We ran ωB97X-D3(BJ) on the transition state of the gas-phase ligand exchange NbH3Cp2 + Zn(C2H5)2 → NbH2(C2H5)Cp2 + ZnH(C2H5) (singlet path) and found that its Zn-H distance (forming bond) is 1.82 Å and its MBO of the forming Zn–H bond is 0.29.